Computed values

Formula	Space group	Case	Method	Mean screening shift of Ni 2p3/2 [eV]
Ba3Ni2	P-6m2	element: Ni	DFT-r2SCAN	-0.26